Simulation summary

At the WC level, PtNiAl₃ [P3m1] (8 GPa) shows a mean density of states in a window of roughly ±0.2 eV centred on E_F of 0.202 states/eV per atom. At the DFT-PBE level, CdZnTe₂ [P3m1] shows a unit-cell parameter a of 4.496 angstrom, a c-axis length of 7.435 angstrom, a density of 5.524 g/cm3, an average nearest-neighbor distance of 2.722 angstrom, a minimum first-shell coordination distance d_min of Cd of 2.814 angstrom and a longest Cd–X distance (X = first-shell neighbor) of 2.845 angstrom.